Computed values

[DFT-HSE06] tetragonal P42/nmc phase of Hf0.5Zr0.5O2 with La (6.25% of cation sites) and Ce (3.12% of cation sites), charge-balanced by vacancies on 1.56% of the O sublattice, fully relaxed Zr15Hf14La2CeO63 supercell, one special quasi-random structure (remark: not checked against measurements): mean high-frequency relative permittivity = 4.60
[rev-vdW-DF2] dissociation of adsorbed SiBr2Cl2 into SiBrCl2* and Br* on Si-terminated NbSi2(10-12) (remark: not checked against measurements): surface reaction energy ΔE, each adsorbate in its own cell = -1.46 eV
[transition-state theory on optB88-vdW//r2SCAN+rVV10] clean TiN(100), reaction [C2H5S]* + Ru(tmm)(CO)3 → [C2H5S]Ru(tmm)(CO)2* + CO (Ru(tmm)(CO)3 = tricarbonyl(trimethylenemethane)ruthenium) at a full inhibitor layer of ethanethiol (bound by EtSH → C2H5S* + ½ H2; 5.0 per nm²), lateral cell area 1.78 nm², under 10 Pa of gas (remark: not checked against measurements; an unconfirmed saddle; other bonds change too; with estimated vibrations): base-10 logarithm of the reverse rate coefficient in s⁻¹ at 250 °C = 6.7, log10 of the reactive uptake coefficient at 250 °C = -21.2
[HSE06 on r2SCAN+rVV10 geometries] aluminum-doped ZrO2 in the polar Pca2_1 phase, Al on 6.25% of cation sites with compensating V_O on 1.56% of O sites, (001) film, -3% biaxial strain, one Zr30Al2O63 SQS, lowest-barrier unconstrained switching path found, 32 f.u. (remark: not checked against measurements): switching barrier E_b = 35.5 meV per formula unit
[r2SCAN molecular dynamics] (2×1)-reconstructed Si0.5Ge0.5(100) surface with every dimer atom capped by a single Cl, one impact of a neutral 25 eV Ar atom, incident along the normal, aimed at a point 0.1 Å from the middle of the widest gap between the top atoms, on a line that passes 1.85 Å from Ge 1.2 Å below the top and 0.23 Å from Ge 2.5 Å below the top, slab at 0 K, depths below the host's highest atom, negative above it (remark: one trajectory, not a mean): shortest projectile–atom distance in the 1.2 fs snapshot = 3.72 angstrom, shortest projectile–atom distance in the 7.1 fs snapshot = 3.29 angstrom, shortest projectile–atom distance in the 13 fs snapshot = 2.94 angstrom, shortest projectile–atom distance in the 19 fs snapshot = 2.71 angstrom, shortest projectile–atom distance in the 25 fs snapshot = 2.65 angstrom, shortest projectile–atom distance in the 31.1 fs snapshot = 2.77 angstrom
[PBEsol on r2SCAN geometries] titanium trialuminide (I4/mmm), vacancy-mediated migration of Zr, substitutional on the Al site, paired with V_Al (remark: the same calculation in r2SCAN missed its lab check; an upper bound): activation energy of diffusion at a fixed vacancy concentration = 1.00 eV
[PBE0-D3(BJ)//ωB97X-D3(BJ)] intermediate of the gas-phase reaction RuO4 + Si(NH2)3 → RuO3 + Si(O)(NH2)3, doublet, with both the old and the new bonds; second reactant: a molecular model of a K centre, which is a threefold Si with an unpaired electron; surface modeled: silicon nitride (remark: not checked against measurements): H − H(separated reactants) at 298 K = -378.9 kJ mol⁻¹
[HSE06 ΔSCF on r2SCAN+rVV10 geometries] NH2/NH-terminated β-Si3N4(0001) with 6.0 NH2 nm⁻² and 6.0 NH nm⁻², I atom (bonded to Si; accepting an H bond from N) of intact adsorbed SiH2I2, areal coverage of 0.67 per square nanometer (remark: its lab check passed, but had no case like this): I 3d5/2 core ionization energy (relative to the vacuum level of the surface with no adsorbate, calibrated using one experimental peak) = 622.56 eV
[rev-vdW-DF2] H-terminated Si(100)-(2×1) (one H per dimer atom), band of the Si-H stretch of SiH bonded to three Si (2 modes per cell) at the reacting site before the step Si-H* + HfBr4 → Si-HfBr3* + HBr, lateral cell size 1.2 nm²: intensity-weighted band centre (harmonic) = 2081 1/cm
[HSE06 (relaxed in HSE06) + transition-state theory with r2SCAN prefactors] oxygen vacancy in amorphous In–Ga–Zn–O (In:Ga:Zn = 10:1:1), 177-atom supercell, sample 3 (remark: a learned potential made the glass; not checked against measurements; corrected for the glass's own relaxation): activation energy E_a for diffusion of the defect with charge +2 between 100 and 400 °C = 1.37 eV, log₁₀(D₀ / cm² s⁻¹) for charge state +2, 100–400 °C = -1.0
[PBEsol (partly with r2SCAN force constants) + T-matrix] aluminium nitride, point defect Au_Al, q = +1, spin state 2S = 3 (remark: not checked against measurements; the defect's scattering is probably a little low; a weak resonance can come from the cell's size; leaves out scattering by the defect's spin or reorientation; from a small supercell, whose images affect the defect strongly): resonance frequency for phonon scattering = 2.2 THz
[r2SCAN+rVV10] CHF3 on O-precovered Mo(110) (half monolayer, threefold hollows, 2×1 periodicity), coverage 0.89 × 10¹⁴ cm⁻², molecular state: smallest interatomic distance between non-bonded adsorbate F and surface Mo atoms = 3.12 angstrom, largest Δr(C–F) upon adsorption = 0.012 angstrom, largest Δr(C–H) upon adsorption = -0.002 angstrom
[LAK on r2SCAN geometries] non-crystalline InGaZnO4 formed by cooling at 3 kelvin per picosecond, In atom (bonded to 5 O; 3.50 Å from the defect) at an O vacancy holding one H (charge +1; as H on metal; the missing O was bonded to 1 In, 1 Ga and 2 Zn; nearest metals Ga at 1.9 Å, Zn at 2.1 Å, Zn at 2.5 Å, In at 2.6 Å and Ga at 3.5 Å) (remark: such values missed their lab check, which had only other elements; a learned potential made the glass): ¹¹⁵In NQCC (C_Q) = 180 MHz
[optB88-vdW//r2SCAN+rVV10] a-HfO2 slab with 6.7 surface OH per nm², reaction C5H9O2* + H* → tBuCOOH at a full inhibitor layer of pivalic acid (bound by tBuCOOH + OH* → C5H9O2* + H2O; 3.3 per nm²), lateral cell area: 1.19 nm² (remark: r2SCAN+rVV10 missed its lab check on layers' densities and losses; one patch of a glass that a learned potential made): ΔE_r (gaseous product desorbed) = 2.46 eV
[DFT (LDA)] wurtzite AlN alloyed with In at 8.33% of the cation sites, (0001) film, -2% epitaxial strain, one Al44In4N48 SQS supercell, single-domain state (remark: not checked against measurements): elastic constant C11 = 410 GPa, elastic constant C12 = 169 GPa, elastic constant C13 = 116 GPa, elastic constant C33 = 419 GPa, elastic constant C44 = 99 GPa
[ωB97M-V//ωB97X-D3(BJ)] addition channel of the gas-phase MoO2I2 + H2O reaction leading to MoO(OH)2I2 (remark: not checked against measurements): ΔH_rxn at 298 K = -0.2 kJ mol⁻¹, Gibbs free energy change for the reaction at 100 °C and 1 bar = 55.1 kJ mol⁻¹, Gibbs free energy change for the reaction at 200 °C and 1 bar = 69.8 kJ mol⁻¹, Gibbs free energy change for the reaction at 300 °C and 1 bar = 84.1 kJ mol⁻¹, Gibbs free energy change for the reaction at 400 °C and 1 bar = 98.3 kJ mol⁻¹
[DFT-r2SCAN] Be-doped tetragonal (P42/nmc) Hf0.5Zr0.5O2 with Be on 3.12% of cation sites and compensating vacancies on 1.56% of O sites, Zr16Hf15BeO63 SQS supercell, one configuration, matched to the polar phase's (001) plane at +2% biaxial strain, own lowest-energy orientation (remark: the same calculation in r2SCAN+rVV10 missed its lab check; the tetragonal cell is distorted, and is tetragonal only on average; functionals disagree widely): one third of the trace of the static dielectric tensor at fixed strain = 18.1, ε_⊥ at constant strain (4-fold axis in-plane) = 19.4, lowest principal static dielectric constant at constant strain = 14.0, median principal value of the static relative permittivity tensor, constant strain = 19.8, maximum principal static dielectric constant, strain-clamped = 20.4
[r2SCAN+rVV10] a-Al2O3 slab with 7.2 surface OH per nm², MoOF4 adsorbed on a full inhibitor layer of acetylacetone (enol) (bound by Hacac + OH* → C5H7O2* + H2O; 3.6 per nm²), less one molecule per cell,, lateral cell area: 1.11 nm² (remark: one patch of a glass that a learned potential made; the slab has a lower form): minimum interatomic distance between F of the adsorbed molecule and H of the substrate surface = 1.99 angstrom, minimum interatomic distance between O of the adsorbed molecule and H of the substrate surface = 1.94 angstrom, minimum interatomic distance between Mo of the adsorbed molecule and O of the substrate surface = 2.00 angstrom, vertical position of the precursor's Mo atom relative to the topmost non-hydrogen atom of the unperturbed layer, positive above = -1.8 angstrom, Bader net charge of the adsorbate = -0.32 e
[PBEsol + non-self-consistent spin-orbit coupling on rescaled r2SCAN geometries] RuAl (Pm-3m), free-standing 1.05 nm thick (110) film, 5 atomic layers, 300 K, current along [1-10] (remark: not checked against measurements; functionals differ widely on its moments): G_ball/W (ΔE_F = -0.2 eV) = 12.7 G₀/nm, G_ball/W (ΔE_F = -0.1 eV) = 12.4 G₀/nm, G_ball/W (ΔE_F = +0.1 eV) = 10.3 G₀/nm, G_ball/W (ΔE_F = +0.2 eV) = 8.27 G₀/nm
[HSE06 on r2SCAN geometries] amorphous form of Ga2O3, H atom (of a hydroxyl; nearest O at 0.967 and 2.70 Å; its O has Ga at 1.96 Å (which has 5 O), Ga at 2.12 Å (4 O)) at interstitial H (charge -1; as a hydroxyl; nearest metals Ga at 2.4 Å, Ga at 2.7 Å, Ga at 3.6 Å, Ga at 3.7 Å and Ga at 3.7 Å) (remark: such values missed their lab check, which had only other elements; a learned potential made the glass; metals trap two of the electrons, and in HSE06 such forms are almost never as stable as charge +1): ²H quadrupolar coupling constant (C_Q) = 0.308 MHz, asymmetry parameter of the nuclear quadrupole interaction = 0.03
[DFT-PBEsol] CoSn-type PbRh, at the r2SCAN equilibrium geometry: ρ₀λ product along a (constant mean free path approximation) = 48.0 ×10⁻¹⁶ Ω m², (ρ₀λ)_c, constant mean free path = 6.52 ×10⁻¹⁶ Ω m², ρλ product (constant mean free path, from the direction-averaged conductivity) = 15.4 ×10⁻¹⁶ Ω m²
[PBEsol on rescaled r2SCAN geometries] gold (Fm-3m), point defect O_i, p(H2O) = p(H2) = 1 bar, assuming no compound formation (remark: the same calculation in r2SCAN missed its lab check on heats of solution): log₁₀ solubility of O (O/host atomic ratio) at 100 °C = -52.8, log₁₀ solubility of O (O/host atomic ratio) at 400 °C = -30.0, log₁₀ solubility of O (O/host atomic ratio) at 800 °C = -19.3
[RPBE on rescaled rev-vdW-DF2 geometries] Ti(0001) with one Ti atom 2.2 Å below the surface replaced by Cl, Cl displaced from the lattice site after relaxation (remark: the same calculation in rev-vdW-DF2 missed its lab check on pure metals; magnetic, but relaxed without spin; a whole plane shifted sideways, so it may depend on the slab's size; metastable, as a structure with a displaced host atom lies lower; reference state: a whole plane shifted sideways, so it may depend on the slab's size): energy of the impurity at this site relative to the same kind of site 4.5 Å deep (negative means more stable here) = 0.04 eV
[ωB97M-V//PBE0-D3(BJ)] gaseous MnCp(CO)2(thf), thf: tetrahydrofuran: spin multiplicity of the lowest-energy spin state = 1